DFT results

a Si dangling bond (backed by two Si and one Ge) with added H near the interface of HfO2/SiO2 on Si0.5Ge0.5(001) strained to Si, 0.6 Å into the Si0.5Ge0.5 from interface 4, the lower (001) face of Si0.5Ge0.5 against SiO2 by r2SCAN (remark: one site in one model; shallow levels aren't counted; a lower structure may be missing) -> stable charge across the gap of Si0.5Ge0.5 0.00 e